DFT results

Q: What does rev-vdW-DF2 give for the band of the wag of CH2 bonded to two C (mixed with the twist of CH2 bonded to two C; C-C stretch of CH2 bonded to two C; the lower in wavenumber of 2 such; one mode per cell) at the reacting site after the step Ru(chd)(CO)3 → Ru(chd)(CO)2* + CO (chd = 1,3-cyclohexadiene) on Q³ α-cristobalite SiO2(101) surface (4.9 SiOH nm⁻²) (cell area 1.6 nm²) (remark: such values missed their lab check in r2SCAN+rVV10; the product may have lower forms)?
A: The harmonic frequency is 1237 cm-1.